First-principles data

Pt-Cu-Zn compound PtCu₄Zn₄ [No. 139]
functional: r²SCAN
mean Pt Bader volume: 19.2 Å3
mean Cu Bader volume: 12.2 Å3
mean Zn Bader volume: 11.8 Å3